First-principles data

When a nearest-neighbor F<sub>O</sub>–Zr<sub>Y</sub> pair in bixbyite Y<sub>2</sub>O<sub>3</sub> (defect charge +1, S = 1/2, Y position (6 × O, d<sub>avg</sub> = 2.28 Å), ~C1 point symmetry) is calculated with PBEsol on HSE06 geometries, the N↑ − N↓ summed over all F atoms is 0.02 electrons, the N↑ − N↓ summed over all O atoms is 0.34 electrons, the N↑ − N↓ summed over all Y atoms is 0.23 electrons and the N↑ − N↓ summed over all Zr atoms is 0.41 electrons.
When a loss peak (mostly the N-H stretch of weakly hydrogen-bonded NH bonded to three Al) in the infrared difference spectrum (after less before, reacting groups only, field normal to the surface, 20 cm-1 line width) of the step O-H* + HfCl4 → O-HfCl3* + HCl on OH/H-terminated AlN(10-10) (one OH on each surface Al, one H on each surface N) (supercell cross-section 0.9 nm²) is calculated with r2SCAN+rVV10 (remark: the product may have lower forms), the ν̃_harm is 3338 1/cm.
We ran r2SCAN on r2SCAN+rVV10 geometries on a C atom (in C14H20HfO; bonded to H, 2 C and Hf; one of 3 alike) of reacted Hf(MeCp)2Me(OMe) (rearranged) on bare Mo(110) (coverage 0.65 per nm²) (remark: other products may be lower) and found that its ground-state QTAIM charge of C is -0.20 e, its final-state Bader charge of C, including the core-hole charge is -1.31 e, its extra electrons in the adsorbate's Bader volumes with the core hole relative to the ground state (overestimate of charge transfer) is 0.71 and its spread of the C 1s initial-state shifts across like atoms (highest minus lowest) is 0.08 eV.
We ran r2SCAN+rVV10 on the band of the symmetric C-H stretch of CH3 bonded to Pt (2 modes per cell) at the reacting site after the step Pt(MeCp)Me3 → Pt(MeCp)Me2* + Me* on bare (111)-oriented Ir (supercell cross-section 1.0 nm²) (remark: such values missed their lab check in r2SCAN+rVV10; other bonds also changed, which the equation doesn't show; the product may have lower forms) and found that its intensity-weighted ⟨ν̃_harm⟩ is 2995 1/cm, its anharmonicity-corrected wavenumber (Morse model) is 2863 1/cm and its harmonic wavenumber after deuteration (H → D) is 2140 1/cm.
When a nearest-neighbor B<sub>Si</sub>–Mg<sub>Si</sub> pair in beta-Si<sub>3</sub>N<sub>4</sub> (charge -2, spin 1/2, about Cs symmetry, nucleus: Si with 4 N at 1.73 to 1.77 Å, 3.19 Å from the atom with the most spin, mean of 2 alike) is calculated with hybrid DFT (HSE06), the atomic spin population (Voronoi partitioning) is 0.000 electrons and the d-projected spin magnetization within the atom's PAW sphere is 0.001 electrons.
When the aqueous cleavage of the Si-H bond of SiF3-H by NH2O⁻ (3 further explicit waters, etchant at 1 mol/L, associative path) is calculated with LC-ωPBE-D3(BJ)/SMD//B3LYP-D4 (remark: this method missed its lab check), the G<sub>rel</sub> of the reactant complex (RC) at 25 °C, with the infinitely separated reactants set to zero is 38.3 kJ mol⁻¹, the ΔG(INT1, adduct) at 25 °C relative to separated reactants is -71.5 kJ mol⁻¹, the G<sub>rel</sub>(TS2) at 25 °C (Si–O bond making, isolated reactants = 0) is -50.8 kJ mol⁻¹, the relative free energy at 25 °C of the adduct formed as the second intermediate, with the sum of the isolated reactants set to zero is -51.5 kJ mol⁻¹, the ΔG‡ for H transfer via TS3 measured from the separated reactants at 25 °C is -54.4 kJ mol⁻¹ and the relative Gibbs energy of intermediate 3 (adduct, 25 °C, separated reactants = 0) is -71.2 kJ mol⁻¹.
When a Zn atom (with a share of the trapped electrons; neighbours O at 1.98, 2.01 and 2.08 Å; nearest metal Ga at 2.50 Å; 1.42 Å from the defect) at an O vacancy with one H 2.4 Å away (charge -1; as H on metal; the missing O was bonded to 2 Ga and 1 Zn; the metals nearest to the vacant site are Zn at 1.4 Å, Ga at 1.4 Å, Ga at 2.0 Å, Zn at 3.4 Å and Zn at 3.7 Å) in a-InGaZnO<sub>4</sub> model prepared by cooling at 3 K/ps is calculated with HSE06 on r2SCAN geometries (remark: such values missed their lab check; a learned potential made the glass; it may ionize in a larger cell; metals trap two of the electrons, and in HSE06 such forms are almost never as stable as charge +1), the C_Q(⁶⁷Zn) is -14.5 MHz and the quadrupolar asymmetry parameter η<sub>Q</sub> is 0.22.
When the protonolysis reaction GeCl<sub>2</sub>I<sub>2</sub>(g) + HI(g) → GeClI<sub>3</sub>(g) + HCl(g) is calculated with ωB97M-V//ωB97X-D3(BJ), the Eckart transmission coefficient for the highest-energy transition state at 100 °C is 1.1, the Eckart transmission coefficient for the highest-energy transition state at 200 °C is 1.1, the Eckart transmission coefficient for the highest-energy transition state at 300 °C is 1.1 and the Eckart transmission coefficient for the highest-energy transition state at 400 °C is 1.